Simulation summary

Within PBE0-D3(BJ)/SMD//B3LYP-D4, the aqueous cleavage of the Si-C bond of Si(OH)F2-CH2SiH3 (a cluster model of SiC or SiCO) by HF (3 further explicit waters, etchant at 1 mol/L, associative path) (remark: this method missed its lab check) is found to have a Gibbs energy change ΔG for forming the prereaction complex from the separated reactants at 25 °C of 16.8 kJ/mol, a ΔG_TS1 vs. isolated reactants (Si–F bond making plus 2 H transfers, T = 25 °C) of 53.0 kJ/mol, a G(adduct intermediate) − G(separated reactants) at 25 °C of 25.8 kJ/mol, a Gibbs energy at 25 °C of the second transition state, where the Si–C bond is cleaved and hydrogen is transferred, referenced to infinitely separated reactants of 144.9 kJ/mol and a relative Gibbs energy of the post-reaction complex (25 °C, separated reactants as zero) of -46.6 kJ/mol. Within ωB97M-V/SMD//B3LYP-D4, aqueous Si-O scission with OH⁻ as the etching species (Si(OH)₃-OSiF₃ cluster for SiO₂) (1 M etchant, 3 more waters treated explicitly, associative channel) (remark: this method missed its lab check) is found to have a Gibbs energy change ΔG for forming the prereaction complex from the separated reactants at 25 °C of -25.9 kJ/mol, a ΔG_TS1 vs. isolated reactants (Si–O bond making plus 2 H transfers, T = 25 °C) of 26.4 kJ/mol, a G(adduct intermediate) − G(separated reactants) at 25 °C of -23.4 kJ/mol, a G(TS2) − G(separated reactants) for the Si–O bond-breaking step at 25 °C of -13.6 kJ/mol and a relative Gibbs energy of the post-reaction complex (25 °C, separated reactants as zero) of -46.3 kJ/mol. Within ωB97M-V/SMD//B3LYP-D4, the aqueous cleavage of the Si-O bond of Si(OH)2-O in the ring Si(OH)2O(Si(OH)2O)3 (a cluster model of SiO2) by F⁻ (1 M etchant, 3 more waters treated explicitly, associative channel) (remark: this method missed its lab check) is found to have a Gibbs energy change ΔG for forming the prereaction complex from the separated reactants at 25 °C of -15.5 kJ/mol, a ΔG‡(TS1) vs. separated reactants (Si–F formation, 25 °C) of 15.3 kJ/mol, a G(adduct intermediate) − G(separated reactants) at 25 °C of -1.2 kJ/mol, a G(TS2) − G(separated reactants) for the Si–O bond-breaking step at 25 °C of 32.4 kJ/mol and a relative Gibbs energy of the post-reaction complex (25 °C, separated reactants as zero) of 3.1 kJ/mol. the aqueous cleavage of the Ge-Ge bond of GeH2(GeH3)-GeH3 (a cluster model of germanium) by water (helped by H3PO4) (3 further explicit waters, etchant at 1 mol/L, direct path with no adduct) was studied in PBE0-D3(BJ)/SMD//B3LYP-D4 (remark: this method missed its lab check), where its Gibbs energy change ΔG for forming the prereaction complex from the separated reactants at 25 °C equals 23.2 kJ/mol, its Gibbs energy at 25 °C of transition state 1 (Ge–O formation with Ge–Ge scission) with respect to the infinitely separated reactants equals 179.2 kJ/mol, its G_rel of the intermediate after bond scission and attachment of a new group to the center (25 °C, reference: separated reactants) equals 157.6 kJ/mol and its relative Gibbs energy of the post-reaction complex (25 °C, separated reactants as zero) equals 53.6 kJ/mol. the aqueous oxidation of the Ge-Si bond of GeH2(OH)-SiH3 (a cluster model of SiGe) by HO2⁻ (3 further explicit waters, etchant at 1 mol/L, multistep oxidation) was studied in r2SCAN-D4/SMD//B3LYP-D4 (remark: this method missed its lab check), where its Gibbs energy change ΔG for forming the prereaction complex from the separated reactants at 25 °C equals 3.6 kJ/mol, its G_rel of the Si–O bond-forming, H-transfer transition state TS1 (25 °C, zero at separated reactants) equals 20.2 kJ/mol, its free energy of the intermediate before bond cleavage with respect to the isolated reactants at 25 °C equals 4.9 kJ/mol, its Gibbs energy of the second transition state relative to the separated reactants (Ge-O forms, Ge-Si breaks and O-O breaks, 25 °C) equals 4.8 kJ/mol and its relative Gibbs energy of the post-reaction complex (25 °C, separated reactants as zero) equals -451.2 kJ/mol. Within ωB97M-V/SMD//B3LYP-D4, Si–O hydrolysis (cluster: Si(OSiH₃)₂(OH)-OSiH₃, model for: SiO₂, reagent and solvent: water) (associative route in pure H₂O, 3 explicit waters in addition to the reactants) (remark: this method missed its lab check) is found to have a Gibbs energy change ΔG for forming the prereaction complex from the separated reactants at 25 °C of 18.1 kJ/mol, a ΔG‡(TS1) vs. separated reactants (Si–O formation, 25 °C) of 52.7 kJ/mol, a Gibbs free energy of the first intermediate (adduct) relative to the separated reactants at 25 °C of 51.6 kJ/mol, a second-intermediate free energy referenced to the free reactants (adduct, 25 °C) of 82.1 kJ/mol, a G(INT3, adduct) − G(separated reactants) at 25 °C of 69.1 kJ/mol and a TS4 Gibbs energy ΔG referenced to the separate reactants at 25 °C (Si–O bond rupture) of 74.7 kJ/mol. Within r2SCAN-D4/SMD//B3LYP-D4, B-O bond breaking by HF(aq) plus H₃O⁺(aq) in B₂O₃ modeled as a B(OH)₂-OB(OH)₂ cluster (3 extra explicit H2O, [preassociated etchant] = 1 M, associative mechanism) (remark: this method missed its lab check) is found to have a Gibbs energy change ΔG for forming the prereaction complex from the separated reactants at 25 °C of 26.9 kJ/mol, a ΔG_TS1 vs. isolated reactants (B–F bond making plus 3 H transfers, T = 25 °C) of 45.1 kJ/mol, a Gibbs free energy of the first intermediate (adduct) relative to the separated reactants at 25 °C of 11.3 kJ/mol, a second-intermediate free energy referenced to the free reactants (adduct, 25 °C) of 18.3 kJ/mol, a G_rel of the 3rd TS (B-O bond-breaking step, T = 25 °C, zero at isolated reactants) of 30.4 kJ/mol and a relative Gibbs energy of the post-reaction complex (25 °C, separated reactants as zero) of 11.8 kJ/mol. Within DLPNO-CCSD(T)/CBS//B3LYP-D4 plus ωB97M-V/SMD solvation, the aqueous cleavage of the Si-F bond of Si(OH)3-F by HO2⁻ (keeping its O-O bond) (1 M etchant, 3 more waters treated explicitly, associative channel) (remark: this method missed its lab check) is found to have a Gibbs energy change ΔG for forming the prereaction complex from the separated reactants at 25 °C of -20.0 kJ/mol, a ΔG‡(TS1) vs. separated reactants (Si–O formation, 25 °C) of 13.0 kJ/mol, a G(adduct intermediate) − G(separated reactants) at 25 °C of -20.3 kJ/mol, a G(TS2) − G(separated reactants) for the Si–F bond-breaking step at 25 °C of 12.2 kJ/mol and a relative Gibbs energy of the post-reaction complex (25 °C, separated reactants as zero) of -11.6 kJ/mol.